{"formula": "the reaction MoO2Br2* → MoO2Br* + Br* on Mo(321) precovered with 12.6 NH per nm²", "case": "1.11 nm² cell", "xc": "rev-vdW-DF2", "remark": "this method missed its lab check on clean surfaces' barriers; the clean surface's value is doubtful", "energy of the transition state less that on the clean surface, both relative to the gas [eV]": 2.83}
{"formula": "reaction Rh(CH2CHCHCH2)(Cp)* + O* → Rh(cyclo[CCHCHCHCH])(CH2CHCHCH2)* + OH* on Rh(111) precovered with 10.2 O per nm²", "case": "1.57 nm² surface supercell", "xc": "rev-vdW-DF2", "remark": "this method missed its lab check on clean surfaces' barriers; the barrier may be too high, as the path starts above the reactants' lowest state; the clean surface's cell may differ in width; it binds differently on the clean surface", "energy of the transition state less that on the clean surface, both relative to the gas [eV]": 2.50}
{"formula": "reaction Ti(CH3CH(CH3)O)4* → Ti(CH3CH(CH3)O)3(CH3C(CH3)O)* + H* on Si-terminated C54-TiSi2(111) precovered with 2.8 CH3CH(CH3)O per nm²", "case": "1.82 nm² surface supercell", "xc": "RPBE//rev-vdW-DF2", "remark": "the surface itself rearranges; the search may have missed a lower arrangement of the layer; it binds differently on the clean surface", "energy of the transition state less that on the clean surface, both relative to the gas [eV]": 0.84}
{"formula": "reaction Ru(Me-amd)2(CO)2* → Ru(Me-amd)2(CO)* + CO* on Ru(0001) precovered with 7.5 O per nm²", "case": "1.59 nm² cell, Me-amd: N,N'-dimethylacetamidinate", "xc": "rev-vdW-DF2", "remark": "this method missed its lab check on clean surfaces' barriers; the barrier may be far too high, as the path may not begin at the reactant's lowest pose; the clean surface was searched harder than the layer", "energy of the transition state less that on the clean surface, both relative to the gas [eV]": 1.74}
{"formula": "the reaction Si3H8* → SiH3SiH2* + SiH3* on Si-terminated TaSi2(10-12) precovered with 7.9 CH3O per nm²", "case": "1.53 nm² cell", "xc": "RPBE//rev-vdW-DF2", "remark": "the layer has a lower arrangement that the search missed; the surface itself rearranges; counts from the reactant's rearranged layer; the top may be too high, as its layer is in a higher form than the reactant's; the search may have missed a lower arrangement of the layer; may include a further rebuilding of the surface; getting through the layer probably has a higher barrier; only an estimate, as no saddle converged; it binds differently on the clean surface; the clean surface's value is doubtful", "energy of the transition state less that on the clean surface, both relative to the gas [eV]": 2.97}
{"formula": "reaction Ir(cod)(Cp)* → Ir(cod)* + (Cp)* on Ir(111) precovered with 5.6 NH per nm²", "case": "1.61 nm² cell, cod: 1,5-cyclooctadiene", "xc": "rev-vdW-DF2", "remark": "this method missed its lab check on clean surfaces' barriers; the layer has a lower arrangement that the search missed; the search may have missed a lower arrangement of the layer; the saddle is mainly another motion than the bond's breaking; it binds differently on the clean surface; the clean surface's value is doubtful", "energy of the transition state less that on the clean surface, both relative to the gas [eV]": 0.85}
{"formula": "the reaction Ru(dmbd)(CO)3* → Ru(CH3C(CH2)C(CH2)CH2)(CO)3* + H* on Al-terminated RuAl(100) precovered with 22.3 Ru per nm²", "case": "1.61 nm² cell, dmbd: 2,3-dimethylbutadiene", "xc": "r²SCAN+rVV10//rev-vdW-DF2", "remark": "the same calculation in rev-vdW-DF2 missed its lab check on clean surfaces' barriers; may include the slab's own magnetism; the search may have missed a lower arrangement of the layer; it binds differently on the clean surface", "energy of the transition state less that on the clean surface, both relative to the gas [eV]": -4.71}
{"formula": "*AlH(CH3)2 decomposition to *AlH(CH3) + *CH3 over the Al-terminated (110) facet of Al3Ti already covered by 6.4 I adatoms per nm²", "case": "1.4 nm² surface supercell", "xc": "r²SCAN+rVV10//rev-vdW-DF2", "remark": "the same calculation in rev-vdW-DF2 missed its lab check on clean surfaces' barriers; the layer has a lower arrangement that the search missed; the surface itself rearranges; counts from the reactant's rearranged layer; it binds differently on the clean surface; the clean surface's value is doubtful", "energy of the transition state less that on the clean surface, both relative to the gas [eV]": 1.20}
{"formula": "splitting of surface-bound Si3H8 into adsorbed SiH3SiH2SiH2 and one hydrogen adatom on the silicon-terminated (112) face of tetragonal WSi2 precovered with 12.9 oxygen atoms per square nanometer", "case": "1.24 nm² surface supercell", "xc": "r²SCAN+rVV10//rev-vdW-DF2", "remark": "the same calculation in rev-vdW-DF2 missed its lab check on clean surfaces' barriers; the surface itself rearranges; may include a further rebuilding of the surface; it binds differently on the clean surface", "energy of the transition state less that on the clean surface, both relative to the gas [eV]": 0.65}
{"formula": "reaction Si2H6* → 2 SiH3* on Si-terminated tetragonal MoSi2(112) precovered with 2.4 (CH3)3CN per nm²", "case": "1.65 nm² surface supercell", "xc": "optB88-vdW//rev-vdW-DF2", "remark": "the same calculation in rev-vdW-DF2 missed its lab check on clean surfaces' barriers; the clean surface's cell may differ in width", "energy of the transition state less that on the clean surface, both relative to the gas [eV]": 0.72}
{"formula": "Si3H8* → SiH3SiHSiH3* + H* on F-precovered, Si-terminated Mo3Si(110) (14.8 F/nm²)", "case": "1.35 nm² surface supercell", "xc": "rev-vdW-DF2", "remark": "this method missed its lab check on clean surfaces' barriers; the surface itself rearranges; counts from the reactant's rearranged layer; may include a further rebuilding of the surface; it binds differently on the clean surface", "energy of the transition state less that on the clean surface, both relative to the gas [eV]": 2.38}
{"formula": "the reaction Pt(CH3)3(Cp)* → Pt(CH3)3* + (Cp)* on Si-terminated PtSi(011) (axes b < a < c) precovered with 15.8 Si per nm²", "case": "1.58 nm² cell", "xc": "RPBE//rev-vdW-DF2", "remark": "the search may have missed a lower arrangement of the layer; the clean surface's value is doubtful; DFT didn't follow the whole path; it binds differently on the clean surface", "energy of the transition state less that on the clean surface, both relative to the gas [eV]": 0.33}
{"formula": "reaction ScCp3* + H* → ScCp2* + CpH* on Al/Sc-terminated Al3Sc(111) precovered with 6.9 H per nm²", "case": "2.03 nm² surface supercell", "xc": "RPBE//rev-vdW-DF2", "remark": "the surface itself rearranges; the search may have missed a lower arrangement of the layer; a lower path, on which other bonds change too, may exist; only an estimate, as no saddle converged; the clean surface's cell may differ in width; the clean surface's value is doubtful", "energy of the transition state less that on the clean surface, both relative to the gas [eV]": 0.34}
{"formula": "*Si3H8 decomposition to *SiH3SiH2 + *SiH3 over the Si-terminated (10-12) facet of NbSi2 already covered by 9.1 Cl adatoms per nm²", "case": "1.53 nm² surface supercell", "xc": "RPBE//rev-vdW-DF2", "remark": "the layer has a lower arrangement that the search missed; the surface itself rearranges; the layer rearranges into a higher form than its reference, and a lower one may exist; the search may have missed a lower arrangement of the layer; may include a further rebuilding of the surface; getting through the layer probably has a higher barrier; only an estimate, as no saddle converged; it binds differently on the clean surface; the clean surface's value is doubtful", "energy of the transition state less that on the clean surface, both relative to the gas [eV]": 3.02}
{"formula": "reaction Ni(CH2CHCH2)(Cp)* → Ni(CH2CHCH)(Cp)* + H* on Ni-terminated δ-Ni2Si(100) (axes b < a < c) precovered with 3.8 Cl per nm²", "case": "1.05 nm² surface supercell", "xc": "RPBE//rev-vdW-DF2", "remark": "the barrier may be too high, as the path starts above the reactants' lowest state; the layer rearranges into a higher form than its reference, and a lower one may exist; it binds differently on the clean surface", "energy of the transition state less that on the clean surface, both relative to the gas [eV]": 1.26}
{"formula": "the reaction Al(CH3)3* → Al(CH3)2* + CH3* on Al/Rh-terminated RhAl(110) precovered with 11.9 F per nm²", "case": "1.01 nm² cell", "xc": "r²SCAN+rVV10//rev-vdW-DF2", "remark": "the same calculation in rev-vdW-DF2 missed its lab check on clean surfaces' barriers; the layer has a lower arrangement that the search missed; the saddle has no imaginary mode on a rigid slab; the surface itself rearranges; counts from the reactant's rearranged layer; may include a further rebuilding of the surface; it binds differently on the clean surface; the clean surface's value is doubtful", "energy of the transition state less that on the clean surface, both relative to the gas [eV]": -0.54}
{"formula": "the reaction SiH3N(CH3)2* → SiH2N(CH3)2* + H* on Si-terminated NiSi2(111) precovered with 8.7 Cl per nm²", "case": "1.15 nm² cell", "xc": "r²SCAN+rVV10//rev-vdW-DF2", "remark": "the same calculation in rev-vdW-DF2 missed its lab check on clean surfaces' barriers; the surface itself rearranges; the layer rearranges into a higher form than its reference, and a lower one may exist; it binds differently on the clean surface", "energy of the transition state less that on the clean surface, both relative to the gas [eV]": 1.77}
{"formula": "dissociation of adsorbed SiH2I2 into adsorbed SiH2I and adsorbed I on the Si-terminated (011) surface of IrSi (b < a < c setting) precovered with 19.1 Ir per nm²", "case": "1.57 nm² surface supercell", "xc": "RPBE//rev-vdW-DF2", "remark": "the surface itself rearranges; the saddle is mainly another motion than the bond's breaking; the clean surface's value is doubtful", "energy of the transition state less that on the clean surface, both relative to the gas [eV]": -0.49}
{"formula": "reaction Cu(hfac)(cod)* → Cu(CF3C(O)CC(CF3)O)(cod)* + H* on Al-terminated θ-CuAl2(001) precovered with 13.7 H per nm²", "case": "1.83 nm² cell, cod: 1,5-cyclooctadiene, hfac: hexafluoroacetylacetonate", "xc": "RPBE//rev-vdW-DF2", "remark": "the surface itself rearranges; the layer rearranges into a higher form than its reference, and a lower one may exist; may include a further rebuilding of the surface; the clean surface was searched harder than the layer; it binds differently on the clean surface", "energy of the transition state less that on the clean surface, both relative to the gas [eV]": 2.00}
{"formula": "Al(CH3)2Cl* → Al(CH3)Cl* + CH3* on the (110) face of CoAl, Al/Co-terminated, with 6.6 Cl nm⁻² preadsorbed", "case": "0.91 nm² surface supercell", "xc": "optB88-vdW//rev-vdW-DF2", "remark": "the same calculation in rev-vdW-DF2 missed its lab check on clean surfaces' barriers; the program warned about an electronic state; the layer rearranges into a higher form than its reference, and a lower one may exist; it binds differently on the clean surface", "energy of the transition state less that on the clean surface, both relative to the gas [eV]": 1.23}
{"formula": "Cl loss from adsorbed Al(CH3)2Cl to give Al(CH3)2* and Cl* on the Al/Ir termination of IrAl(110) in the presence of preadsorbed Ir (15.6 atoms nm⁻²)", "case": "1.02 nm² surface supercell", "xc": "rev-vdW-DF2", "remark": "this method missed its lab check on clean surfaces' barriers; the barrier may be far too high, as the path may not begin at the reactant's lowest pose; the clean surface's value is doubtful", "energy of the transition state less that on the clean surface, both relative to the gas [eV]": -0.64}